When Zn4P6Se18 (space group C2/m) is calculated with r2SCAN+rVV10, the number of electrons in occupied 3d states per Zn atom is 10, the occupied Zn 3d band center relative to the valence band maximum is -6.64 eV, the number of electrons in occupied 3p states per P atom is 3.0, the number of electrons in occupied 4p states per Se atom is 4.5 and the occupied Se 4p band center relative to the valence band maximum is -2.61 eV.
We ran r2SCAN+U on TiSb3P6O24 (space group R3) and found that its dNN(P–O) is 1.51 Å, its dNN(Ti–O) is 1.92 Å and its dNN(Sb–O) is 1.94 Å.
We ran DFT-r2SCAN on Ga2ZnSc8 (space group C2/m) and found that its product of resistivity and electron mean free path along the least favourable axis is 56.1 ×10⁻¹⁶ Ω m².
We ran r2SCAN+U+rVV10 on TcCu2CsCl8 (space group C2/m) and found that its atomic volume is 25.7 Å^3/atom.
We ran DFT-r2SCAN on Y3CaSe4 (space group Cmmm) and found that its DOS at the Fermi level is 0.43 per eV per atom.
When BiSr (space group P6_3/mmc) is calculated with r2SCAN+rVV10, the single-crystal elastic constant C11 is 53.7 GPa, the single-crystal elastic constant C12 is 29.2 GPa, the single-crystal elastic constant C13 is 16.7 GPa, the single-crystal elastic constant C33 is 69.8 GPa and the single-crystal elastic constant C44 is 22.1 GPa.
When CrCuBaF7 (space group Cc) is calculated with r2SCAN+U, the dNN(Cu–F) is 1.84 Å, the dNN(Cr–F) is 1.86 Å and the dNN(Ba–F) is 2.67 Å.
We ran DFT-HSE06 on KS3 (space group P21/c) and found that its calculated Eg (direct) is 2.75 eV and its bandgap calculated with spin–orbit coupling (SOC) is 2.56 eV.